At the DFT-PBE level, Cd$_2$WMoO$_8$ [P2] (remark: doubtful) shows a reciprocal of the direction-averaged inverse hole effective mass of 1.898 m_e.
At the DFT-PBEsol level, GeSi$_2$O$_6$ [C2] (remark: doubtful) shows a reciprocal of the direction-averaged inverse hole effective mass of 3.382 m_e.
At the DFT (r2SCAN) level, InGaP$_2$ [P3m1] (-2.25% (10-10) biaxial strain) shows a reciprocal of the direction-averaged inverse hole effective mass of 0.224 m_e.
At the DFT-PBE level, TaNbO$_5$ [Cm] ((001) in-plane biaxial strain of -2.25%, no out-of-plane cell relaxation) shows a reciprocal of the direction-averaged inverse hole effective mass of 1.281 m_e, a strain energy of 17.12 meV per atom and an average in-plane stress (tensile positive) of -6.628 GPa.
At the DFT-PBE level, ScNbO$_4$ (scandium niobate) [Cmmm] shows a reciprocal of the direction-averaged inverse hole effective mass of 2.175 m_e.
According to DFT-PBEsol, ScTaO$_4$ (scandium tantalate) [P-4m2] (constrained to the YTaO$_4$ lattice) has a reciprocal of the direction-averaged inverse hole effective mass of 1.528 m_e.
At the PW91 level, YScAl$_2$N$_4$ [Pmm2] shows a reciprocal of the direction-averaged inverse hole effective mass of 0.427 m_e.
At the DFT-PBEsol level, BaMg$_2$Bi$_2$ [P-3m1] shows a reciprocal of the direction-averaged inverse hole effective mass of 0.113 m_e.
According to DFT-PBE, NdOCl (neodymium oxychloride) [Cmme] (remark: doubtful) has a reciprocal of the direction-averaged inverse hole effective mass of 9.077 m_e.
According to DFT (LDA), Mg$_6$S$_5$Se [P3m1] has a reciprocal of the direction-averaged inverse hole effective mass of 0.652 m_e.
At the DFT-PBEsol level, In$_2$GaAlN$_4$ [Pm] (under uniaxial strain of -1% in the [010] direction) shows a reciprocal of the direction-averaged inverse hole effective mass of 0.285 m_e, a strain energy of 0.859 meV per atom and a uniaxial stress (+ tensile, − compressive) of -2.064 GPa.
At the DFT (LDA) level, In$_2$GaYN$_4$ [Pm] (under uniaxial strain of +1% in the [001] direction) shows a reciprocal of the direction-averaged inverse hole effective mass of 1.875 m_e.